MACE-MPA-0 (machine-learned potential) run on ZnSiSe3 in R3c finished: formation energy per atom = -0.24 eV atom⁻¹